DFT results

compound & symmetry & method & IPA birefringence Δn(0) in the static limit & long-wavelength refractive index (IPA) \\
\hline
CsSb$_3$Te$_2$ & P-3m1, No. 164 & r²SCAN+rVV10 with independent particles and HSE06's gap, at long wavelengths & 1.640 & 6.11 \\
rubidium copper tantalum selenide (Rb$_2$CuTaSe$_4$) & Fddd, No. 70 & r²SCAN+rVV10 with independent particles and HSE06's gap, at long wavelengths & 0.178 & 2.24 \\
Li$_2$GeSeS$_2$ & Cmc2$_1$, No. 36 & r²SCAN+rVV10 with independent particles and HSE06's gap, at long wavelengths & 0.073 & 2.20 \\
TaNbO$_2$Cl$_4$ & C2, No. 5 & r²SCAN+rVV10 with independent particles and HSE06's gap, at long wavelengths & 0.439 & 2.25 \\